First-principles data

Task: estimate the TPSS result for the (11-20) surface of NaSnP (P63mc) (3.9 Å film).
Answer: EA 2.92 eV

Q: What does PBEsol give for the neutral titanium self-interstitial (Tiᵢ) in Ti₂TaBa₃O₉ (P4/mmm) (30-atom cell)?
A: The DOS near E_F (about ±0.4 eV) is 0.349 states/eV per atom.

Task: estimate the PBEsol result for CuNiCo(100) (Imm2) (3.7 Å film).
Answer: work function φ 4.52 eV

Task: estimate the LDA result for Si substituting for Al (site 3 of 4) in CuAl7 (C2/m) (under -3.6% of biaxial strain in the (001) plane ({111} on the underlying cubic axes), 14.3% Si).
Answer: DOS near E_F (about ±0.4 eV) 0.366 states/eV per atom

Q: What does LDA give for chalcopyrite InCuSe₂(110) (8.2 Å film)?
A: The EA is 4.48 eV.
Experimentally, InCuSe2 (chalcopyrite, I-42d) has an electron affinity of 4.48 eV.

Task: estimate the LAK result for the (11-20) surface of Pb2SSe (R-3m) (4.3 Å film).
Answer: ionization energy 4.97 eV

Task: estimate the PET-MAD-S 1.6 (machine-learned potential) result for In₅P₂As₂Sb(100) (I4̄m2) (8.6 Å film).
Answer: surface energy per unit area 0.57 J m⁻²

Q: What does r2SCAN give for a neutral gallium-on-aluminum antisite (Ga_Al) in Al₂Ga₂GeO₈ (C2/m) (26-atom cell, from the pure elements) (remark: doubtful: it includes the strain energy of another functional's geometry)?
A: The formation enthalpy is 3.13 eV.